NbWGeC3 (P3m1) was studied in HISS+SOC, where its volume per atom equals 12.7 A^3/atom.

Ca₂N₂S (C2/c) (+0.8% [010] uniaxial strain) was studied in SevenNet-l3i5 (machine-learned potential), where its strain energy per atom equals 0.123 meV/atom and its uniaxial stress (+ tensile, − compressive) equals 0.286 GPa.

Ga2PSb (R3m) (on the lattice of In2PSb) was studied in PET-OMAD-S+D3(BJ) (machine-learned potential) (remark: without LO-TO splitting), where its highest-frequency Γ mode without LO–TO splitting equals 283 cm^-1.

Within r²SCAN, Ir₅PdMo₂ (Amm2) is found to have a crystallographic density Dx of 18.09 g/cm³, a mean distance to the closest neighbouring atom of 2.701 angstrom, an a of 4.392 angstrom, a b-axis length of 5.524 angstrom, a c lattice constant of 9.529 angstrom and a mean nearest-neighbour (NN) distance of iridium for a coordination number of 12 of 2.734 angstrom.